DFT (r2SCAN) run on AlB2-type YB2 finished: nearest neighbours (B–B) = 1.90 Å, nearest neighbours (Y–B) = 2.71 Å
r2SCAN+rVV10 run on Ba5SeS4 (space group Immm) finished: nearest neighbours (Ba–S) = 3.18 Å, nearest neighbours (Ba–Se) = 3.22 Å
DFT (r2SCAN) run on fluorite-type NbH2 finished: nearest neighbours (Nb–H) = 1.97 Å
DFT (r2SCAN) run on LaCo2As2 (space group I4/mmm) finished: nearest neighbours (Co–As) = 2.33 Å, nearest neighbours (La–As) = 3.23 Å
DFT (r2SCAN) run on hilgardite-1A (Ca2B5O9Cl·H2O) (space group P1) finished: nearest neighbours (H–O) = 0.97 Å, nearest neighbours (B–O) = 1.36 Å, nearest neighbours (H–Cl) = 2.27 Å, nearest neighbours (Ca–O) = 2.38 Å
DFT (r2SCAN) run on CuBO2 (space group I-42d) finished: nearest neighbours (B–O) = 1.49 Å, nearest neighbours (Cu–O) = 2.11 Å
r2SCAN+rVV10 run on (O2)PdF5 (space group P1) finished: nearest neighbours (O–O) = 1.14 Å, nearest neighbours (Pd–F) = 1.89 Å
DFT (r2SCAN) run on Zn2SnO4 (space group Cmmm) finished: nearest neighbours (Zn–O) = 1.90 Å, nearest neighbours (Sn–O) = 2.00 Å
r2SCAN+rVV10 run on In2Se2S (space group C2/m) finished: nearest neighbours (In–Se) = 2.53 Å, nearest neighbours (In–S) = 2.56 Å
DFT (r2SCAN) run on Li8N2Se (space group I4_1md) finished: nearest neighbours (Li–N) = 1.92 Å, nearest neighbours (Li–Se) = 2.62 Å
DFT (r2SCAN) run on LuCu6O8 (space group Fm-3m) finished: nearest neighbours (Cu–O) = 1.91 Å, nearest neighbours (Lu–O) = 2.28 Å
DFT (r2SCAN) run on Li4Zn(NH2)6 (space group C222_1) finished: nearest neighbours (N–H) = 1.02 Å, nearest neighbours (Zn–N) = 2.04 Å, nearest neighbours (Li–N) = 2.05 Å
DFT (r2SCAN) run on SrMg2Al2N4 (space group Cm) finished: nearest neighbours (Al–N) = 1.88 Å, nearest neighbours (Mg–N) = 2.02 Å, nearest neighbours (Sr–N) = 2.67 Å
r2SCAN+rVV10 run on Li2Ba2ThSe5 (space group C2/m) finished: nearest neighbours (Li–Se) = 2.42 Å, nearest neighbours (Th–Se) = 2.87 Å, nearest neighbours (Ba–Se) = 3.21 Å
r2SCAN+rVV10 run on MgHgTe2 (space group Pmn21) finished: nearest neighbours (Mg–Te) = 2.78 Å, nearest neighbours (Hg–Te) = 2.82 Å
DFT (r2SCAN) run on HfSnO4 (space group Cmmm) finished: nearest neighbours (Sn–O) = 2.06 Å, nearest neighbours (Hf–O) = 2.08 Å
r2SCAN+rVV10 run on CsSnS3 (space group P-1) finished: nearest neighbours (S–S) = 2.10 Å, nearest neighbours (Sn–S) = 2.42 Å, nearest neighbours (Cs–S) = 3.49 Å
r2SCAN+U run on mawbyite (PbFe2(AsO4)2(OH)2) finished: nearest neighbours (H–O) = 0.98 Å, nearest neighbours (As–O) = 1.66 Å, nearest neighbours (Fe–O) = 1.96 Å, nearest neighbours (Pb–O) = 2.59 Å
DFT (r2SCAN) run on Ag5(BF4)2F4 (space group P-1) finished: nearest neighbours (B–F) = 1.40 Å, nearest neighbours (Ag–F) = 2.11 Å
r2SCAN+U run on Mg2FeF6 (space group P4_2/mnm) finished: nearest neighbours (Mg–F) = 1.97 Å, nearest neighbours (Fe–F) = 2.03 Å
DFT (r2SCAN) run on Ti2Se3 (space group R-3) finished: nearest neighbours (Ti–Se) = 2.57 Å
r2SCAN+rVV10 run on Tl3VS4 (space group I-43m) finished: nearest neighbours (V–S) = 2.15 Å, nearest neighbours (Tl–S) = 3.06 Å
r2SCAN+U run on MgFe(CO3)2 (space group P-1) finished: nearest neighbours (C–O) = 1.28 Å, nearest neighbours (Mg–O) = 2.08 Å, nearest neighbours (Fe–O) = 2.13 Å
DFT (r2SCAN) run on Sr2InGaS5 (space group Cmc2_1) finished: nearest neighbours (Ga–S) = 2.23 Å, nearest neighbours (In–S) = 2.50 Å, nearest neighbours (Sr–S) = 2.98 Å
r2SCAN+U run on KFeCr2O8 (space group C2/m) finished: nearest neighbours (Cr–O) = 1.60 Å, nearest neighbours (Fe–O) = 1.98 Å, nearest neighbours (K–O) = 2.78 Å
DFT (r2SCAN) run on Mg3As2 (space group Ia-3) finished: nearest neighbours (Mg–As) = 2.61 Å
DFT (r2SCAN) run on AgPdO2 (space group P2/m) finished: nearest neighbours (Pd–O) = 2.01 Å, nearest neighbours (Ag–O) = 2.10 Å
DFT (r2SCAN) run on SrCa(O2)2 (space group C2/m) finished: nearest neighbours (O–O) = 1.48 Å, nearest neighbours (Ca–O) = 2.34 Å, nearest neighbours (Sr–O) = 2.50 Å
DFT (r2SCAN) run on Zn3BeO4 (space group I-42m) finished: nearest neighbours (Be–O) = 1.66 Å, nearest neighbours (Zn–O) = 1.96 Å
DFT (r2SCAN) run on Na2Cu2ZrS4 (space group C2/m) finished: nearest neighbours (Cu–S) = 2.27 Å, nearest neighbours (Zr–S) = 2.60 Å, nearest neighbours (Na–S) = 2.86 Å
DFT (r2SCAN) run on Ca4Ir6O19 (space group I23) finished: nearest neighbours (Ir–O) = 1.93 Å, nearest neighbours (Ca–O) = 2.25 Å
r2SCAN+rVV10 run on Cs2PdH4 (space group P42/mnm) finished: nearest neighbours (Pd–H) = 1.65 Å, nearest neighbours (Cs–H) = 3.12 Å